Relaxed structures from a DFT study of SiH2OC(CH3)(CHC(CH3)(O)) adsorbed on Rh(100)

They can include metastable forms and reference structures, such as a clean host or a free molecule. Learned potentials proposed many of the starting structures, and made any amorphous part.

A slab (C5H9O2Rh80Si), relaxed in rev-vdW-DF2 with the first 48 atoms held:
97
Lattice="10.7803 0 0 0 10.7803 0 0 0 25" pbc="T T F"
Rh 0 0 6
Rh 2.695 0 6
Rh 5.39 0 6
Rh 8.085 0 6
Rh 0 2.695 6
Rh 2.695 2.695 6
Rh 5.39 2.695 6
Rh 8.085 2.695 6
Rh 0 5.39 6
Rh 2.695 5.39 6
Rh 5.39 5.39 6
Rh 8.085 5.39 6
Rh 0 8.085 6
Rh 2.695 8.085 6
Rh 5.39 8.085 6
Rh 8.085 8.085 6
Rh 1.347 1.347 7.906
Rh 4.043 1.347 7.906
Rh 6.738 1.347 7.906
Rh 9.433 1.347 7.906
Rh 1.347 4.043 7.906
Rh 4.043 4.043 7.906
Rh 6.738 4.043 7.906
Rh 9.433 4.043 7.906
Rh 1.347 6.738 7.906
Rh 4.043 6.738 7.906
Rh 6.738 6.738 7.906
Rh 9.433 6.738 7.906
Rh 1.347 9.433 7.906
Rh 4.043 9.433 7.906
Rh 6.738 9.433 7.906
Rh 9.433 9.433 7.906
Rh 0 0 9.811
Rh 2.695 0 9.811
Rh 5.39 0 9.811
Rh 8.085 0 9.811
Rh 0 2.695 9.811
Rh 2.695 2.695 9.811
Rh 5.39 2.695 9.811
Rh 8.085 2.695 9.811
Rh 0 5.39 9.811
Rh 2.695 5.39 9.811
Rh 5.39 5.39 9.811
Rh 8.085 5.39 9.811
Rh 0 8.085 9.811
Rh 2.695 8.085 9.811
Rh 5.39 8.085 9.811
Rh 8.085 8.085 9.811
Rh 1.331 1.325 11.725
Rh 4.052 1.329 11.732
Rh 6.744 1.342 11.729
Rh 9.442 1.339 11.75
Rh 9.405 4.027 11.735
Rh 1.318 4.068 11.698
Rh 4.055 4.062 11.716
Rh 1.348 6.749 11.731
Rh 6.731 6.72 11.723
Rh 9.43 6.739 11.718
Rh 4.059 9.431 11.72
Rh 6.757 9.435 11.723
Rh 6.709 4.012 11.766
Rh 4.026 6.754 11.753
Rh 1.347 9.435 11.756
Rh 9.458 9.453 11.756
Rh 2.658 2.741 13.449
Rh 10.778 2.707 13.539
Rh 10.767 5.377 13.536
Rh 5.41 8.078 13.544
Rh 8.068 8.079 13.542
Rh 5.43 10.75 13.544
Rh 2.774 0.036 13.568
Rh 8.081 2.679 13.568
Rh 2.684 5.389 13.559
Rh 5.383 5.4 13.57
Rh 8.079 5.39 13.557
Rh 10.733 8.029 13.566
Rh 2.716 8.054 13.63
Rh 8.104 10.774 13.569
Rh 5.394 2.672 13.783
Rh 0.043 10.748 13.812
O 2.308 9.542 15.191
H 5.406 2.068 15.341
Si 3.724 2.807 15.446
C 1.021 9.793 15.544
H 0.331 7.694 15.601
C 0.639 0.348 15.995
O 2.77 1.439 16.124
C 0.324 8.634 16.218
C 1.456 1.46 16.291
H 1.115 3.582 16.303
H 10.416 0.414 16.428
H 10.069 8.872 16.49
H 3.864 3.681 16.65
C 0.858 2.69 16.902
H 10.545 2.623 16.967
H 0.895 8.362 17.125
H 1.281 2.843 17.91

A slab (C5H9O2Rh80Si), relaxed in rev-vdW-DF2 with the first 48 atoms held:
97
Lattice="10.7803 0 0 0 10.7803 0 0 0 25" pbc="T T F"
Rh 0 0 6
Rh 2.695 0 6
Rh 5.39 0 6
Rh 8.085 0 6
Rh 0 2.695 6
Rh 2.695 2.695 6
Rh 5.39 2.695 6
Rh 8.085 2.695 6
Rh 0 5.39 6
Rh 2.695 5.39 6
Rh 5.39 5.39 6
Rh 8.085 5.39 6
Rh 0 8.085 6
Rh 2.695 8.085 6
Rh 5.39 8.085 6
Rh 8.085 8.085 6
Rh 1.347 1.347 7.906
Rh 4.043 1.347 7.906
Rh 6.738 1.347 7.906
Rh 9.433 1.347 7.906
Rh 1.347 4.043 7.906
Rh 4.043 4.043 7.906
Rh 6.738 4.043 7.906
Rh 9.433 4.043 7.906
Rh 1.347 6.738 7.906
Rh 4.043 6.738 7.906
Rh 6.738 6.738 7.906
Rh 9.433 6.738 7.906
Rh 1.347 9.433 7.906
Rh 4.043 9.433 7.906
Rh 6.738 9.433 7.906
Rh 9.433 9.433 7.906
Rh 0 0 9.811
Rh 2.695 0 9.811
Rh 5.39 0 9.811
Rh 8.085 0 9.811
Rh 0 2.695 9.811
Rh 2.695 2.695 9.811
Rh 5.39 2.695 9.811
Rh 8.085 2.695 9.811
Rh 0 5.39 9.811
Rh 2.695 5.39 9.811
Rh 5.39 5.39 9.811
Rh 8.085 5.39 9.811
Rh 0 8.085 9.811
Rh 2.695 8.085 9.811
Rh 5.39 8.085 9.811
Rh 8.085 8.085 9.811
Rh 1.347 1.346 11.723
Rh 6.738 1.349 11.744
Rh 4.046 1.356 11.734
Rh 9.422 1.355 11.747
Rh 1.343 4.044 11.722
Rh 4.045 4.046 11.737
Rh 6.742 4.044 11.739
Rh 1.344 6.743 11.729
Rh 4.045 6.734 11.737
Rh 6.725 6.736 11.733
Rh 9.427 6.721 11.733
Rh 1.347 9.431 11.725
Rh 4.047 9.428 11.734
Rh 6.726 9.434 11.732
Rh 9.442 9.443 11.719
Rh 9.42 4.024 11.751
Rh 2.69 2.694 13.549
Rh 2.668 5.393 13.543
Rh 2.682 8.093 13.547
Rh 2.701 0.005 13.552
Rh 5.381 0.014 13.554
Rh 0.033 2.691 13.556
Rh 5.399 2.739 13.625
Rh 8.136 2.658 13.632
Rh 0.006 5.386 13.55
Rh 8.108 5.42 13.564
Rh 5.373 8.117 13.59
Rh 8.078 8.089 13.574
Rh 10.767 8.086 13.555
Rh 0.013 10.777 13.553
Rh 8.093 10.752 13.551
Rh 5.341 5.421 13.673
O 7.393 2.658 15.509
C 6.322 4.758 15.489
C 6.209 3.276 15.615
H 7.395 5.049 15.575
C 5.382 5.811 15.787
Si 7.438 7.764 15.778
O 5.86 7.083 16.023
H 3.493 4.767 16.085
H 3.445 6.543 16.296
H 5.381 1.528 16.531
H 4.229 2.887 16.469
C 4.047 5.637 16.462
C 5.281 2.618 16.617
H 8.36 6.877 16.57
H 7.258 9.029 16.556
H 5.581 2.916 17.639
H 4.193 5.52 17.551

A slab (C5H9O2Rh80Si), relaxed in rev-vdW-DF2 with the first 48 atoms held:
97
Lattice="10.7803 0 0 0 10.7803 0 0 0 25" pbc="T T F"
Rh 0 0 6
Rh 2.695 0 6
Rh 5.39 0 6
Rh 8.085 0 6
Rh 0 2.695 6
Rh 2.695 2.695 6
Rh 5.39 2.695 6
Rh 8.085 2.695 6
Rh 0 5.39 6
Rh 2.695 5.39 6
Rh 5.39 5.39 6
Rh 8.085 5.39 6
Rh 0 8.085 6
Rh 2.695 8.085 6
Rh 5.39 8.085 6
Rh 8.085 8.085 6
Rh 1.347 1.347 7.906
Rh 4.043 1.347 7.906
Rh 6.738 1.347 7.906
Rh 9.433 1.347 7.906
Rh 1.347 4.043 7.906
Rh 4.043 4.043 7.906
Rh 6.738 4.043 7.906
Rh 9.433 4.043 7.906
Rh 1.347 6.738 7.906
Rh 4.043 6.738 7.906
Rh 6.738 6.738 7.906
Rh 9.433 6.738 7.906
Rh 1.347 9.433 7.906
Rh 4.043 9.433 7.906
Rh 6.738 9.433 7.906
Rh 9.433 9.433 7.906
Rh 0 0 9.811
Rh 2.695 0 9.811
Rh 5.39 0 9.811
Rh 8.085 0 9.811
Rh 0 2.695 9.811
Rh 2.695 2.695 9.811
Rh 5.39 2.695 9.811
Rh 8.085 2.695 9.811
Rh 0 5.39 9.811
Rh 2.695 5.39 9.811
Rh 5.39 5.39 9.811
Rh 8.085 5.39 9.811
Rh 0 8.085 9.811
Rh 2.695 8.085 9.811
Rh 5.39 8.085 9.811
Rh 8.085 8.085 9.811
Rh 1.343 1.347 11.723
Rh 4.046 1.356 11.735
Rh 9.417 1.358 11.743
Rh 1.349 4.045 11.721
Rh 9.422 4.033 11.737
Rh 1.346 6.741 11.726
Rh 4.047 6.729 11.736
Rh 6.723 6.732 11.733
Rh 9.432 6.725 11.725
Rh 1.346 9.433 11.724
Rh 4.046 9.427 11.73
Rh 6.728 9.435 11.728
Rh 9.446 9.445 11.714
Rh 6.738 1.347 11.751
Rh 4.062 4.035 11.756
Rh 6.743 4.041 11.755
Rh 2.665 2.692 13.548
Rh 0.009 5.392 13.549
Rh 2.668 5.394 13.546
Rh 2.681 8.093 13.544
Rh 5.374 10.77 13.544
Rh 8.098 10.752 13.545
Rh 0.009 -0.001 13.553
Rh 2.693 0 13.552
Rh 0.017 2.697 13.552
Rh 8.177 2.692 13.63
Rh 8.114 5.423 13.553
Rh 5.38 8.112 13.582
Rh 8.089 8.09 13.564
Rh 10.771 8.086 13.552
Rh 5.31 2.703 13.68
Rh 5.354 5.432 13.697
O 6.808 2.502 15.248
C 6.228 4.802 15.562
H 7.324 4.962 15.637
C 5.875 3.375 15.662
C 5.381 5.936 15.821
Si 7.568 7.726 15.782
H 3.38 5.087 16.028
O 5.949 7.163 16.055
H 3.51 6.853 16.264
C 4.009 5.889 16.442
H 8.439 6.755 16.532
H 4.923 1.733 16.641
H 7.508 8.982 16.595
C 4.967 2.825 16.737
H 3.949 3.225 16.671
H 4.093 5.743 17.534
H 5.376 3.081 17.731

A slab (C5H9O2Rh80Si), relaxed in rev-vdW-DF2 with the first 48 atoms held:
97
Lattice="10.7803 0 0 0 10.7803 0 0 0 25" pbc="T T F"
Rh 0 0 6
Rh 2.695 0 6
Rh 5.39 0 6
Rh 8.085 0 6
Rh 0 2.695 6
Rh 2.695 2.695 6
Rh 5.39 2.695 6
Rh 8.085 2.695 6
Rh 0 5.39 6
Rh 2.695 5.39 6
Rh 5.39 5.39 6
Rh 8.085 5.39 6
Rh 0 8.085 6
Rh 2.695 8.085 6
Rh 5.39 8.085 6
Rh 8.085 8.085 6
Rh 1.347 1.347 7.906
Rh 4.043 1.347 7.906
Rh 6.738 1.347 7.906
Rh 9.433 1.347 7.906
Rh 1.347 4.043 7.906
Rh 4.043 4.043 7.906
Rh 6.738 4.043 7.906
Rh 9.433 4.043 7.906
Rh 1.347 6.738 7.906
Rh 4.043 6.738 7.906
Rh 6.738 6.738 7.906
Rh 9.433 6.738 7.906
Rh 1.347 9.433 7.906
Rh 4.043 9.433 7.906
Rh 6.738 9.433 7.906
Rh 9.433 9.433 7.906
Rh 0 0 9.811
Rh 2.695 0 9.811
Rh 5.39 0 9.811
Rh 8.085 0 9.811
Rh 0 2.695 9.811
Rh 2.695 2.695 9.811
Rh 5.39 2.695 9.811
Rh 8.085 2.695 9.811
Rh 0 5.39 9.811
Rh 2.695 5.39 9.811
Rh 5.39 5.39 9.811
Rh 8.085 5.39 9.811
Rh 0 8.085 9.811
Rh 2.695 8.085 9.811
Rh 5.39 8.085 9.811
Rh 8.085 8.085 9.811
Rh 1.341 1.345 11.733
Rh 9.426 1.345 11.743
Rh 4.034 1.357 11.722
Rh 1.346 4.039 11.727
Rh 4.051 4.049 11.73
Rh 9.434 4.05 11.724
Rh 1.352 6.747 11.72
Rh 4.038 6.733 11.726
Rh 6.737 6.723 11.718
Rh 9.436 6.744 11.717
Rh 1.339 9.449 11.743
Rh 4.03 9.431 11.735
Rh 6.732 9.422 11.732
Rh 6.759 1.342 11.751
Rh 6.756 4.016 11.755
Rh 9.426 9.442 11.754
Rh 2.718 2.701 13.542
Rh 0.007 5.42 13.537
Rh 8.1 5.391 13.54
Rh 8.081 8.035 13.533
Rh 0.015 8.099 13.548
Rh 2.679 0.008 13.562
Rh 5.358 0.013 13.56
Rh 0.09 2.737 13.591
Rh 5.385 2.692 13.554
Rh 8.079 2.706 13.627
Rh 2.686 5.394 13.552
Rh 5.393 5.381 13.575
Rh 2.675 8.091 13.553
Rh 10.695 0.078 13.686
Rh 5.379 8.084 13.661
Rh 8.031 10.692 13.702
H 5.391 6.743 14.753
O 9.616 2.376 15.159
C 9.797 1.033 15.491
Si 5.422 9.509 15.489
C 8.44 0.464 15.705
H 10.026 8.913 15.863
C 8.083 9.891 15.932
H 7.686 1.205 16.007
H 8.623 7.8 16.025
H 0.981 1.423 16.309
C 9.027 8.787 16.311
O 6.821 9.662 16.428
C 0.074 0.863 16.573
H 4.422 9.462 16.602
H 0.345 10.591 16.727
H 9.126 8.787 17.413
H 10.456 1.262 17.524

A slab (C5H9O2Rh80Si), relaxed in rev-vdW-DF2 with the first 48 atoms held:
97
Lattice="10.7803 0 0 0 10.7803 0 0 0 25" pbc="T T F"
Rh 0 0 6
Rh 2.695 0 6
Rh 5.39 0 6
Rh 8.085 0 6
Rh 0 2.695 6
Rh 2.695 2.695 6
Rh 5.39 2.695 6
Rh 8.085 2.695 6
Rh 0 5.39 6
Rh 2.695 5.39 6
Rh 5.39 5.39 6
Rh 8.085 5.39 6
Rh 0 8.085 6
Rh 2.695 8.085 6
Rh 5.39 8.085 6
Rh 8.085 8.085 6
Rh 1.347 1.347 7.906
Rh 4.043 1.347 7.906
Rh 6.738 1.347 7.906
Rh 9.433 1.347 7.906
Rh 1.347 4.043 7.906
Rh 4.043 4.043 7.906
Rh 6.738 4.043 7.906
Rh 9.433 4.043 7.906
Rh 1.347 6.738 7.906
Rh 4.043 6.738 7.906
Rh 6.738 6.738 7.906
Rh 9.433 6.738 7.906
Rh 1.347 9.433 7.906
Rh 4.043 9.433 7.906
Rh 6.738 9.433 7.906
Rh 9.433 9.433 7.906
Rh 0 0 9.811
Rh 2.695 0 9.811
Rh 5.39 0 9.811
Rh 8.085 0 9.811
Rh 0 2.695 9.811
Rh 2.695 2.695 9.811
Rh 5.39 2.695 9.811
Rh 8.085 2.695 9.811
Rh 0 5.39 9.811
Rh 2.695 5.39 9.811
Rh 5.39 5.39 9.811
Rh 8.085 5.39 9.811
Rh 0 8.085 9.811
Rh 2.695 8.085 9.811
Rh 5.39 8.085 9.811
Rh 8.085 8.085 9.811
Rh 4.028 1.349 11.733
Rh 6.747 1.332 11.716
Rh 9.446 1.358 11.75
Rh 4.033 4.049 11.738
Rh 6.741 4.044 11.727
Rh 9.434 4.038 11.749
Rh 1.343 4.053 11.742
Rh 1.345 6.746 11.728
Rh 4.035 6.733 11.739
Rh 6.739 6.735 11.731
Rh 9.446 6.723 11.744
Rh 1.348 9.439 11.718
Rh 4.048 9.43 11.726
Rh 6.735 9.43 11.727
Rh 9.429 9.427 11.722
Rh 1.343 1.37 11.755
Rh 5.402 5.382 13.548
Rh 2.696 8.101 13.544
Rh 10.778 8.097 13.546
Rh 5.396 0.003 13.556
Rh 2.708 2.653 13.606
Rh 5.386 2.683 13.581
Rh 8.051 2.682 13.552
Rh 10.769 2.667 13.627
Rh 2.722 5.415 13.64
Rh 8.069 5.391 13.553
Rh 5.392 8.083 13.552
Rh 8.085 8.082 13.553
Rh 2.692 10.751 13.55
Rh 8.087 10.768 13.551
Rh 10.779 10.752 13.552
Rh 10.764 5.395 13.657
O 0.099 3.209 15.555
C 1.312 5.324 15.6
Si 4.465 2.667 15.714
C 0.086 4.531 15.674
C 2.701 4.868 15.664
O 2.903 3.489 15.768
H 1.192 6.346 15.97
H 8.761 4.705 16.104
H 4.694 5.588 16.162
H 4.062 1.378 16.358
H 3.39 6.771 16.407
C 9.722 5.081 16.499
C 3.649 5.707 16.492
H 9.704 6.179 16.51
H 5.339 3.391 16.696
H 9.822 4.71 17.535
H 3.588 5.402 17.553
